theta-Al2Cu (space group I4/mcm), neutral Al vacancy, 24-atom cell, Cu-rich
functional: DFT-LDA
formation energy E_f: 1.31 eV

IrTe₂ (space group C2/m), (001) face, film 8.8 angstroms in thickness
functional: DFT (PBE)
remark: doubtful: it includes the strain energy of another functional's geometry
surface energy γ: 0.72 J/m2

Cd₃Li (space group Pm3̄m)
functional: DFT (PBE)
calculated electronic band gap: 0.00 eV

ZnMg₆S₇ (space group R3̄m), Hᵢ⁰, 42-atom cell, chemical potentials of the pure elements
functional: r²SCAN+D3(BJ)
remark: doubtful: it includes the strain energy of another functional's geometry
formation energy E_f: 2.76 eV